PBEsol gives a CCr6N3(2-1-13) slab in R3, No. 146 (no spin) a surface energy per unit area of 2.4 J/m^2.
r²SCAN predicts that a L12 Fe3Ga(110) slab in Pm-3m, No. 221 has a surface energy per unit area of 2.3 J/m^2.